Calculated properties

(101)-oriented alpha-cristobalite SiO2 with 4.9 Q3 Si-OH surface sites per nm², band of the umbrella of CH3 bonded to Si (3 modes per cell) at the reacting site before the step O-SiMe3* + SiCl4 → O-SiCl3* + SiMe3Cl (earlier: SiMe3(NMe2) binds at O-H and loses NMe2 as HNMe2), 1.6 nm² cell
functional: rev-vdW-DF2
remark: such values missed their lab check in r2SCAN+rVV10
intensity-weighted mean harmonic frequency: 1243 cm-1